First-principles data

## NiPd₄ [I4/mmm, no. 139]
PBEsol+DMFT results
highest long-lived on-site d-electron moment in the paramagnetic (PM) phase: 0.700 μB
maximum instantaneous local moment of a d shell: 1.074 μB
quasiparticle mass enhancement: 1.613

## YBrClI [P1̄, no. 2], uniaxial [010] strain of +0.5%
r2SCAN+D3(BJ) results
directionally averaged hole effective mass (harmonic mean): 3.597 m_0
elastic strain energy: 0.122 meV/atom
uniaxial stress σ (positive in tension): 0.254 GPa